Computed values

| compound | space group | functional | formation energy [eV per atom] |
|---|---|---|---|
| Y5Ru4Sn | P4/mmm | r²SCAN | -0.41 |
| V2CoAg2S6 | No. 12 | r²SCAN | -0.69 |
| Mo4ZrNa4O16 | No. 88 | r²SCAN | -2.40 |
| CaYIn | P63/mmc | r²SCAN | -0.51 |
| RhLa5Ge2 | No. 55 | r²SCAN | -0.81 |
| TaMn2Se6 | No. 12 | r2SCAN+rVV10 | -0.75 |
| LiPb2SbS4 | Imma | r²SCAN | -0.67 |
| K3Tl(SeO4)2 | P-3m1 | r²SCAN | -1.35 |
| AgMg2GeTe4 | I-42m | r2SCAN+rVV10 | -0.46 |
| PdSb2 | No. 58 | r²SCAN | -0.34 |
| InRb3Br6 | No. 14 | r2SCAN+rVV10 | -1.62 |
| Zn3Pt2Rh | No. 123 | r²SCAN | -0.58 |